triclinic TlSbSe2 (P1, no. 1), neutral antisite Sb on the Tl sublattice (site 1 of 2), 32-site supercell by DFT (PBEsol) → average nearest-neighbor outward relaxation at the defect site -0.089 Å, largest displacement of a host atom 0.218 Å
orthorhombic BaPbTi2O6 (Amm2, no. 38), neutral O vacancy (site 2 of 4), 30-site supercell by DFT (r2SCAN) → average nearest-neighbor outward relaxation at the defect site 0.138 Å, largest displacement of a host atom 0.240 Å
Ti2TaNbC2 (P3m1), neutral Nb vacancy (site 1 of 2), 48-atom cell by DFT (r2SCAN) → average nearest-neighbor outward relaxation at the defect site 0.071 Å, largest displacement of a host atom 0.106 Å
tetragonal Sc3RuPt2 (P4/mmm, no. 123), neutral Sc vacancy (14-fold site), 24-site supercell by DFT (r2SCAN) → average nearest-neighbor outward relaxation at the defect site -0.020 Å, largest displacement of a host atom 0.253 Å
triclinic RbCdGeAs2 (P-1, no. 2), neutral As vacancy (site 4 of 4), 40-site supercell by DFT (r2SCAN) → average nearest-neighbor outward relaxation at the defect site -0.076 Å, largest displacement of a host atom 0.214 Å
YZnGa2 (P4/mmm), neutral Zn-on-Y antisite, 32-atom cell by DFT (r2SCAN) → average nearest-neighbor outward relaxation at the defect site -0.096 Å, largest displacement of a host atom 0.129 Å
monoclinic Mg2RuCoSb2 (C2/c, no. 15), neutral antisite Mg on the Co sublattice, 24-site supercell by DFT (PBEsol) → average nearest-neighbor outward relaxation at the defect site 0.080 Å, largest displacement of a host atom 0.192 Å
tetragonal Ca2Pt3CuGa4 (P-4m2, no. 115), neutral antisite Ga on the Pt sublattice (4-fold site), 30-site supercell by DFT (r2SCAN) → average nearest-neighbor outward relaxation at the defect site 0.036 Å, largest displacement of a host atom 0.085 Å
Ca2MgAu (P4/mmm), neutral Ca-on-Mg antisite, 32-atom cell by DFT (r2SCAN) → average nearest-neighbor outward relaxation at the defect site 0.042 Å, largest displacement of a host atom 0.086 Å
trigonal Hf10Ge7 (P-31m, no. 162), neutral Hf vacancy (site 3 of 3), 34-site supercell by DFT (r2SCAN) → average nearest-neighbor outward relaxation at the defect site -0.068 Å, largest displacement of a host atom 0.460 Å
trigonal Y4CNS2 (P-3m1, no. 164), neutral C vacancy, 32-site supercell by DFT (r2SCAN) → average nearest-neighbor outward relaxation at the defect site 0.090 Å, largest displacement of a host atom 0.091 Å
monoclinic Sr2LuBiO6 (C2/m, no. 12), neutral antisite Bi on the Sr sublattice, 30-site supercell by DFT (r2SCAN) → average nearest-neighbor outward relaxation at the defect site -0.218 Å, largest displacement of a host atom 0.347 Å